{"formula": "Ru2Be2Ga", "sg": "P4/mbm", "xc": "r2SCAN", "atomic volume [Å3/atom]": 11.0}
{"formula": "triclinic lead magnesium cadmium oxide PbMg8Cd7O16", "sg": "#2", "xc": "r2SCAN", "clamped-ion permittivity ε∞ computed with the r2SCAN functional": 4.43}
{"formula": "cubic magnesium zinc sulfide Mg3ZnS4", "sg": "#215", "xc": "r2SCAN", "clamped-ion permittivity ε∞ computed with the r2SCAN functional": 4.13}
{"formula": "tetragonal cesium copper oxide CsCuO(001) slab", "sg": "#139", "xc": "r2SCAN", "surface energy γ [J/m2]": 0.26}
{"formula": "Ho4OsTe", "sg": "P21/m", "xc": "r2SCAN+rVV10", "K0 [GPa]": 60}
{"formula": "tetragonal intermetallic TmPtGa5(112) slab", "sg": "#123", "xc": "RPBE", "ΔE_ads of undissociated H2 at the RPBE level [eV]": -0.08}
{"formula": "cubic barium magnesium molybdenum oxide Ba2MgMoO6", "sg": "#225", "xc": "r2SCAN", "atomic volume [Å3/atom]": 13.3}
{"formula": "monoclinic tantalum selenide Ta2Se3", "sg": "#11", "case": "nonmagnetic calculation", "xc": "r2SCAN+rVV10", "atomic volume [Å3/atom]": 19.9}
{"formula": "orthorhombic InAsSe", "sg": "#55", "xc": "r2SCAN+rVV10", "net spin moment [μB per atom]": 0.00}
{"formula": "half-Heusler MgNiBi", "sg": "F-43m", "case": "(110) surface, no spin", "xc": "r2SCAN", "surface energy γ [J/m2]": 0.93}
{"formula": "orthorhombic Sc3GeTe2", "sg": "#71", "xc": "r2SCAN+rVV10", "atomic volume [Å3/atom]": 23.8}
{"formula": "monoclinic intermetallic Sc8Pd2Pt", "sg": "#12", "xc": "r2SCAN", "lowest antisite pair formation energy [eV]": 0.04}
{"formula": "orthorhombic praseodymium lutetium selenide PrLuSe3", "sg": "#62", "xc": "r2SCAN+rVV10", "calculated density [g/cm3]": 6.88, "decomposition energy ΔEd (compound minus competing phases) [meV per atom]": 17}
{"formula": "monoclinic hafnium cobalt germanide Hf2CoGe2(10-1) slab", "sg": "#12", "case": "nonmagnetic calculation", "xc": "r2SCAN", "WF [eV]": 4.13}
{"formula": "monoclinic MgAl(HPO4)(PO4)·2H2O", "sg": "#4", "xc": "r2SCAN+rVV10", "Debye average elastic wave velocity (vm) [km s⁻¹]": 4.08, "longitudinal sound velocity along the fastest direction [km s⁻¹]": 6.70, "lowest elastic wave velocity along any direction [km s⁻¹]": 3.24, "polycrystalline acoustic impedance [MRayl]": 15.5, "Cahill–Watson–Pohl κL,min at T = 300 K [W/m·K]": 1.36}
{"formula": "Zn3TeS2", "sg": "Cc", "xc": "HSE06", "valence-band Nv*K* at the HSE06 level": 1.3, "minimum effective mass of holes over all directions at the HSE06 level [m₀]": 0.29, "HSE06-calculated hole mass mh along the highest-mass direction [m₀]": 1.87, "min[E_VB1(k) − E_VB2(k)] for the top two valence bands near the VBM (HSE06) [eV]": 0.14, "assured p-type complexity factor at the HSE06 level": 1.3, "assured DOS mass md* for holes from HSE06 [m₀]": 0.73}